Crystal	System	Theory	Remark	ε(0/-1) − E$_{VBM}$, 4H-SiC [eV]	ε(-1/-2) − E$_{VBM}$, 4H-SiC [eV]
interstitial O defect in the near-interface region of a SiO$_2$/4H-SiC(11$\bar{2}$0) stack	interface 2, 0.4 Å into a-SiO$_2$, charge 0: bonded to 1 C + 2 Si, charge -2: bonded to 2 Si	TASK	one site in one model; its rebonding leaves an atom further out short of a bond; its depth differs with its charge; the same calculation in HSE06 missed its lab check	1.15	1.57